Computed values

- LaRh2GaGe (space group No. 107): DFT-LDA formation energy per atom -0.89 eV per atom
- Ga2S2Se (space group No. 44): MACE-MPA-0+D3(BJ) (machine-learned potential) formation energy per atom -0.71 eV per atom
- AgNaSn2Cl6 (space group R3): PBEsol+D3(BJ) (remark: doubtful: it includes the strain energy of another functional's geometry) formation energy per atom -1.09 eV per atom
- Y3Fe2Hg (space group No. 123): r2SCAN meta-GGA (remark: not the ground state; doubtful: it relaxed to a cell whose proportions differ from the given one's by over 8%) formation energy per atom -0.06 eV per atom